Computed values

We ran DFT (PBEsol) on polar orthorhombic HfO2 (space group 29) with cation-site Eu at 12.5% and compensating O vacancies on 3.12% of the O sublattice (zero external stress, single Hf28Eu4O62 SQS cell, concerted ferroelectric switching by O migration across the cation layers via Pbcm) (remark: the same calculation in r2SCAN+rVV10 missed its lab check; real films switch at far lower fields) and found that its homogeneous-switching coercive field from the path's steepest slope, forward is 22.1 MV/cm and its backward intrinsic coercive field (maximum-slope estimate from the switching path) is 29.7 MV/cm.
When Zn-decorated Σ7 twist boundary on (111) in face-centered cubic Cu (Cu-site substitution, solute areal density 0.86 nm⁻²) is calculated with DFT (r2SCAN) (remark: the solute changed the boundary's structure), the nearest-neighbor Zn-Cu distance (shortest) is 2.44 Å, the Q_Bader of solute Zn is 0.23 e and the change in grain boundary normal expansion with respect to the clean boundary is 0.01 Å.
When SiCl4 on PtSi(011) (axes b < a < c), Si termination, precovered with 17.7 Pt per nm² (supercell area of 1.58 nm²) is calculated with optB88-vdW//rev-vdW-DF2 (remark: the same calculation in rev-vdW-DF2 missed its lab check on clean surfaces), the adsorption energy (negative values indicate binding) is -0.74 eV.
When the reaction Al(CH3CH(CH2)CH3)3* → Al(CH3CH(CH2)CH3)2* + CH3CH(CH2)CH3* on Al-terminated RuAl(100) precovered with 1.9 (EtCp) per nm² (supercell area of 1.61 nm²) is calculated with optB88-vdW//rev-vdW-DF2 (remark: the same calculation in rev-vdW-DF2 missed its lab check on clean surfaces' barriers; counts from the reactant's rearranged layer; the top may be too high, as its layer is in a higher form than the reactant's; the search may have missed a lower arrangement of the layer; the clean surface was searched harder than the layer; it binds differently on the clean surface), the ETS(covered) − ETS(clean), both relative to the gas phase is 0.55 eV.
We ran optB86b-vdW on r2SCAN geometries on a Pd_{N} center in WN (space group Pm-3m, No. 221) (chemical potentials bounded by the elemental phases or spontaneous vacancy formation, competing compounds not considered) (remark: not checked against measurements) and found that its solution energy of Pd under W-rich conditions, relative to bulk Pd is 3.01 eV and its solution energy of Pd under N-rich conditions, relative to bulk Pd is 4.10 eV.
When an F atom (in ClF2; bonded to Cl; accepting an H bond from O) of reacted ClF3 (split into ClF2 (on O and Zn) and F (on Zn)) on hydroxylated (0001) slab of wurtzite ZnO (bridging OH: 5.6 nm⁻²) (at a coverage of 0.92/nm²) is calculated with r2SCAN on r2SCAN+rVV10 geometries (remark: the slab has an unscreened polarization field; other products may be lower; less sure, as electrons probably drifted into a level that the hole pulls down), the Bader charge of F with the core hole (hole charge included) is 0.04 e and the screening electrons gained by the adsorbate with the core hole (Bader count, which overstates charge transfer) is 0.42.
We ran hybrid DFT (HSE06) on the Ga_{Zr}–V_{O} center in baddeleyite (ZrO2) (charge 0, spin 1/2, on the O site with 3 Zr at a mean 2.09 Å, about C1 symmetry, nucleus: O with 1 Ga at 2.01 Å and 2 Zr at 2.04 to 2.07 Å, 3.67 Å from the atom with the most spin) (remark: this charge is never the stable one) and found that its principal component of A(¹⁷O) with the smallest absolute value is -17.0 MHz, its intermediate-magnitude principal value of the ¹⁷O hyperfine tensor is -17.3 MHz, its oxygen-17 hyperfine interaction tensor eigenvalue farthest from zero is -27.9 MHz and its core-polarisation term of the isotropic ¹⁷O HFCC is 2.48 MHz.
We ran rev-vdW-DF2 on AlClF2* on Al-terminated Ni2Al3(10-11) (remark: this method missed its lab check on binding energies) and found that its adsorption free energy in the harmonic approximation at 200 °C and 10 Pa is -1.27 eV, its adsorption free energy in the harmonic approximation at 300 °C and 10 Pa is -1.01 eV and its adsorption free energy in the harmonic approximation at 400 °C and 10 Pa is -0.75 eV.